First-principles data

Compound, Space group, System, Method, Remark, Result, lab value
CsKZnPb, Ama2, -, PET-OMat-S (machine-learned potential), without LO-TO splitting, highest phonon wavenumber at q = 0 (without LO–TO splitting) 186 1/cm, -
HfNb2Ga4, Immm, -, r²SCAN, -, density of states N(E) averaged over approximately EF ± 0.2 eV 0.244 states/eV per atom, -
In3Sb2As, I4/mmm, "+1.6% uniaxial strain along [110], other dimensions held", HSE, -, density of states N(E) averaged over approximately EF ± 0.2 eV 0.492 states/eV per atom, -
Ca4RhAg3, R-3m, -, PET-MAD-S 1.6 (machine-learned potential), -, stiffness matrix element C44 20.09 GPa; VRH Poisson's ratio 0.312; longitudinal sound velocity vl (polycrystalline) 3.851 km s⁻¹; vt (polycrystal) 2.011 km s⁻¹; θD^el 234.2 K, -
ordered Sc0.5In0.25Al0.25N, P4mm, -, GGA-PBEsol, -, formation energy -1.24 eV per atom, -
Ga2Al2PSb3, C2, on the lattice of Ga2Al2AsSb3, GGA-PBEsol, -, G_VRH 32.87 GPa; aggregate Young's modulus Y (VRH) 81.35 GPa; VRH Poisson's ratio 0.237; longitudinal sound velocity vl (polycrystalline) 4.615 km s⁻¹; vt (polycrystal) 2.709 km s⁻¹, -
Ru6CoAl, Pm-3, -, MACE-MPA-0 (machine-learned potential), -, lowest ω_opt(Γ) (< 0 if imaginary) -87.84 1/cm, -
ordered In0.6Ga0.4P, P4/mmm, -, PET-OMat-S (machine-learned potential), -, formation energy 0.11 eV per atom, -
GeZrO3, P4mm, -, DFT-LDA, -, volume 13.4 Å3/atom, -
CuIr7, Fm-3m, -, vdW-DF-cx, -, density of states N(E) averaged over approximately EF ± 0.4 eV 1.230 states/eV per atom, -
ilmenite-type magnesium metagermanate, -, -1.5% [1-100] uniaxial strain, mBJ, -, hole effective mass (harmonic mean over directions) 1.855 m_0, -
VAg3, Pm-3m, -, GGA-PBEsol, -, formation energy 0.35 eV per atom, -
AuCd5Ga4, R-3m, -, PET-MAD-S 1.6 (machine-learned potential), -, G_VRH 8.28 GPa; aggregate Young's modulus Y (VRH) 23.74 GPa; stiffness matrix element C11 77.27 GPa; stiffness matrix element C12 57.44 GPa; stiffness matrix element C13 53.31 GPa; stiffness matrix element C33 60.65 GPa, -
MoGa2, P6_222, (0001) in-plane biaxial strain of +1.5%, GGA-PBEsol, -, density of states N(E) averaged over approximately EF ± 0.4 eV 0.451 states/eV per atom; E(ε) − E(0) 7.638 meV per atom; half-trace of the in-plane stress tensor (compression negative) 4.643 GPa, -
In2GaSb3, C2/m, Immm configuration, r²SCAN, -, density of states N(E) averaged over approximately EF ± 0.4 eV 0.551 states/eV per atom, -
Cu5Ge, C2/m, (100) in-plane biaxial strain of -3.6%, MACE-MPA-0 (machine-learned potential), -, E(ε) − E(0) 20.78 meV per atom; half-trace of the in-plane stress tensor (compression negative) -7.491 GPa, -
NiAg5In4, C2/m, -, r²SCAN, -, minimum distance from Ni to its nearest neighbors 2.585 Å; longest Ni–neighbour distance in the first coordination sphere 2.788 Å, -
AgBC4N4, P-43m, -, SevenNet-0 (machine-learned potential), -, formation energy 0.20 eV per atom, -
CsKLiSb, P21/m, -, PET-MAD-S 1.6+D3(BJ) (machine-learned potential), -, G_VRH 7.37 GPa; aggregate Young's modulus Y (VRH) 18.87 GPa; VRH Poisson's ratio 0.279; longitudinal sound velocity vl (polycrystalline) 2.692 km s⁻¹; vt (polycrystal) 1.490 km s⁻¹; θD^el 147.5 K, -
zinc tin phosphide, Aem2, -, GW (G0W0 from PBEsol), -, calculated band gap Eg 1.06 eV, ZnSnP2 (I-42d): band gap = 1.66 eV
L12 NbRu3, Pm-3m, -1.2% [110] uniaxial strain, SCAN, -, density of states N(E) averaged over approximately EF ± 0.2 eV 1.073 states/eV per atom; average band velocity magnitude at EF 4.874 10⁵ m/s, -
CaMnO2, P4/mmm, parallel spin configuration, GGA-PBEsol, -, density of states N(E) averaged over approximately EF ± 0.4 eV 0.259 states/eV per atom; near-EF spin polarization -48.68 %; max. atomic spin moment ms 3.015 μB, -
ScMn6Al2Ge4, P-6m2, ferromagnetic, r²SCAN, -, magnetic moment 1.01 μ_B/atom, -
indium bismuthide, P-6m2, -, TPSS, -, formation energy 0.03 eV per atom, -
AgHSe, Cc, -, GGA-PBEsol, doubtful, cell length a 5.480 Å; average nearest-neighbor distance at the 12-coordinate Ag site 2.975 Å, -
silicon carbide, P3m1, sheared by +1.5% between the [11-20] and [0001] axes, DFT-LDA, doubtful, CBM effective mass 0.35 m_0, "unstrained SiC (alpha, wurtzite, P63mc): electron mass = 0.6 m_e (300 K)"
TiMnFePt, F-43m, (001) in-plane biaxial strain of +0.75%, PBEsol+DMFT, -, highest long-lived on-site d-electron moment in the paramagnetic (PM) phase 3.586 μB; maximum instantaneous local moment of a d shell 3.733 μB, -
15R-zinc(II) sulfide, -, "+1.5% [0001] uniaxial strain, lateral dimensions fixed", PET-OMat-S (machine-learned potential), -, E(ε) − E(0) 1.914 meV per atom; axial stress under uniaxial loading (tensile positive) 1.984 GPa, -
Al2SSeTe, Cm, -, DFT-LDA, -, calculated min. direct gap 1.061 eV, -
Mn3AuN, P-4m2, -, GGA-PBEsol, -, optical reflectance for 589 nm light 54.44 %; 589 nm refractive index 3.464; 193 nm refractive index 1.513; optical extinction coefficient at a wavelength of 193 nm 2.296, -
RuCo2Ni2Si10, R3m, "(0001) in-plane biaxial strain of -3.6%, no out-of-plane cell relaxation", HSE, -, density of states N(E) averaged over approximately EF ± 0.4 eV 0.186 states/eV per atom, -
TiNi3, Pmmn, -, SevenNet-l3i5 (machine-learned potential), -, formation energy -0.50 eV per atom, "TiNi3 (hexagonal, P63/mmc): formation enthalpy = -139.3 kJ/mol (298 K)"